DFT results

Compound; Symmetry; Theory; Result
cubic ErInPd2; Fm-3m, #225; DFT (r2SCAN); "states at the Fermi level per eV per atom of its element (Er 5d) 0.57; states at the Fermi level per eV per atom of its element (Pd 4d) 0.22; states at the Fermi level per eV per atom of its element (In 5s) 0.047; states at the Fermi level per eV per atom of its element (In 5p) 0.57"
tetragonal As2Sc3Te; I4/mmm, #139; DFT (r2SCAN); "states at the Fermi level per eV per atom of its element (Sc 3d) 0.54; states at the Fermi level per eV per atom of its element (As 4s) 0.002; states at the Fermi level per eV per atom of its element (As 4p) 0.061; states at the Fermi level per eV per atom of its element (Te 5s) 0.004; states at the Fermi level per eV per atom of its element (Te 5p) 0.059"
orthorhombic Au2In3Pd2; Cmmm, #65; DFT (r2SCAN); "states at the Fermi level per eV per atom of its element (Pd 4d) 0.20; states at the Fermi level per eV per atom of its element (Au 5d) 0.090; states at the Fermi level per eV per atom of its element (In 5s) 0.12; states at the Fermi level per eV per atom of its element (In 5p) 0.31"
orthorhombic Ir5VZr6; Cmmm, #65; DFT (r2SCAN); "states at the Fermi level per eV per atom of its element (Zr 4d) 0.44; states at the Fermi level per eV per atom of its element (V 3d) 1.02; states at the Fermi level per eV per atom of its element (Ir 5d) 0.51"
monoclinic tantalum diantimonide (TaSb2); C2/m, #12; DFT (r2SCAN); "states at the Fermi level per eV per atom of its element (Ta 5d) 0.22; states at the Fermi level per eV per atom of its element (Sb 5s) 0.007; states at the Fermi level per eV per atom of its element (Sb 5p) 0.050"
monoclinic Ce4N2S3; C2/m, #12; DFT (r2SCAN); "states at the Fermi level per eV per atom of its element (Ce 5d) 0.13; states at the Fermi level per eV per atom of its element (Ce 4f) 1.31; states at the Fermi level per eV per atom of its element (N 2p) 0.014; states at the Fermi level per eV per atom of its element (S 3p) 0.014"
orthorhombic NiPu; Cmcm, #63; DFT (r2SCAN); "states at the Fermi level per eV per atom of its element (Pu 6d) 0.49; states at the Fermi level per eV per atom of its element (Pu 5f) 2.12; states at the Fermi level per eV per atom of its element (Ni 3d) 0.31"
tetragonal Fe4Ni15Zn; P4/mmm, #123; DFT (r2SCAN); "states at the Fermi level per eV per atom of its element (Fe 3d) 0.23; states at the Fermi level per eV per atom of its element (Ni 3d) 0.49; states at the Fermi level per eV per atom of its element (Zn 3d) 0.011"
tetragonal Au3Pt; I4/mmm, #139; DFT (r2SCAN); "states at the Fermi level per eV per atom of its element (Pt 5d) 0.33; states at the Fermi level per eV per atom of its element (Au 5d) 0.097"
cubic Al16Os7Sc6; Fm-3m, #225; DFT (r2SCAN); "states at the Fermi level per eV per atom of its element (Sc 3d) 0.61; states at the Fermi level per eV per atom of its element (Os 5d) 0.52; states at the Fermi level per eV per atom of its element (Al 3p) 0.26"
double perovskite BaLaMn2O6; -; r²SCAN+U; "states at the Fermi level per eV per atom of its element (Ba 5d) 0.002; states at the Fermi level per eV per atom of its element (La 5d) 0.002; states at the Fermi level per eV per atom of its element (La 4f) 0.001; states at the Fermi level per eV per atom of its element (Mn 3d) 0.25; states at the Fermi level per eV per atom of its element (O 2p) 0.059"
tetragonal Hf4MnRu5; P4/mmm, #123; DFT (r2SCAN); "states at the Fermi level per eV per atom of its element (Hf 5d) 0.22; states at the Fermi level per eV per atom of its element (Mn 3d) 0.36; states at the Fermi level per eV per atom of its element (Ru 4d) 0.36"
PuPdIn; P63/mmc; DFT (r2SCAN); "states at the Fermi level per eV per atom of its element (Pu 6d) 0.48; states at the Fermi level per eV per atom of its element (Pu 5f) 1.21; states at the Fermi level per eV per atom of its element (Pd 4d) 0.23; states at the Fermi level per eV per atom of its element (In 5s) 0.033; states at the Fermi level per eV per atom of its element (In 5p) 0.43"
Sc2Ni4Ga3; Cmce; DFT (r2SCAN); "states at the Fermi level per eV per atom of its element (Sc 3d) 0.67; states at the Fermi level per eV per atom of its element (Ni 3d) 0.44; states at the Fermi level per eV per atom of its element (Ga 4s) 0.040; states at the Fermi level per eV per atom of its element (Ga 4p) 0.35"
Zr2CuB2; Cmmm; DFT (r2SCAN); "states at the Fermi level per eV per atom of its element (Zr 4d) 0.72; states at the Fermi level per eV per atom of its element (Cu 3d) 0.20; states at the Fermi level per eV per atom of its element (B 2p) 0.14"
orthorhombic AsLa2Pd3; Fmmm, #69; DFT (r2SCAN); "states at the Fermi level per eV per atom of its element (La 5d) 0.35; states at the Fermi level per eV per atom of its element (La 4f) 0.048; states at the Fermi level per eV per atom of its element (Pd 4d) 0.15; states at the Fermi level per eV per atom of its element (As 4s) 0.023; states at the Fermi level per eV per atom of its element (As 4p) 0.26"
cubic Cu4Sn12Sr; Im-3, #204; DFT (r2SCAN); "states at the Fermi level per eV per atom of its element (Sr 4d) 0.22; states at the Fermi level per eV per atom of its element (Cu 3d) 0.076; states at the Fermi level per eV per atom of its element (Sn 5s) 0.066; states at the Fermi level per eV per atom of its element (Sn 5p) 0.43"
rhombohedral indium metal (In); R-3m, #166; DFT (r2SCAN); "states at the Fermi level per eV per atom of its element (In 5s) 0.13; states at the Fermi level per eV per atom of its element (In 5p) 0.32"
tetragonal AsLaRu2Si; I4mm, #107; DFT (r2SCAN); "states at the Fermi level per eV per atom of its element (La 5d) 0.65; states at the Fermi level per eV per atom of its element (La 4f) 0.082; states at the Fermi level per eV per atom of its element (Ru 4d) 0.46; states at the Fermi level per eV per atom of its element (Si 3p) 0.15; states at the Fermi level per eV per atom of its element (As 4s) 0.018; states at the Fermi level per eV per atom of its element (As 4p) 0.19"
Sr4Au2Zn; R-3m; DFT (r2SCAN); "states at the Fermi level per eV per atom of its element (Sr 4d) 1.01; states at the Fermi level per eV per atom of its element (Au 5d) 0.051; states at the Fermi level per eV per atom of its element (Zn 3d) 0.007"
trigonal As2CuSe; P3m1, #156; r²SCAN+rVV10; "states at the Fermi level per eV per atom of its element (Cu 3d) 0.37; states at the Fermi level per eV per atom of its element (As 4s) 0.039; states at the Fermi level per eV per atom of its element (As 4p) 0.16; states at the Fermi level per eV per atom of its element (Se 4p) 0.69"
BaAgGe; Pmma; DFT (r2SCAN); "states at the Fermi level per eV per atom of its element (Ba 5d) 0.35; states at the Fermi level per eV per atom of its element (Ag 4d) 0.024; states at the Fermi level per eV per atom of its element (Ge 4s) 0.027; states at the Fermi level per eV per atom of its element (Ge 4p) 0.28"
hexagonal AuCu6Sn; P-6m2, #187; DFT (r2SCAN); "states at the Fermi level per eV per atom of its element (Cu 3d) 0.099; states at the Fermi level per eV per atom of its element (Au 5d) 0.081; states at the Fermi level per eV per atom of its element (Sn 5s) 0.073; states at the Fermi level per eV per atom of its element (Sn 5p) 0.46"
tetragonal PPd5Sc; P4/mmm, #123; DFT (r2SCAN); "states at the Fermi level per eV per atom of its element (Sc 3d) 0.12; states at the Fermi level per eV per atom of its element (Pd 4d) 0.16; states at the Fermi level per eV per atom of its element (P 3p) 0.40"